Calculated properties

crystal  symmetry  theory  result  observed
NdS  Fm-3m  DFT-PBE  density 6.14 g/cm³; energy above competing phases -144 meV/atom; states at Fermi level 0.47 per eV per atom  density 6.36 g/cm³ (cubic)
Ga2Ru2MnGe2  No. 80  DFT-r2SCAN  formation energy -0.14 eV per atom  -
CsCu3O2  P-3m1  HSE06 under pressure (with r2SCAN's cells and pressures)  HSE06 gap's slope with the logarithm of the volume 1.22 eV; least direct HSE06 gap's slope with the logarithm of the volume -1.30 eV  -
Be2CuPt  No. 4  DFT-r2SCAN  net magnetic moment 0.00 μB per atom  -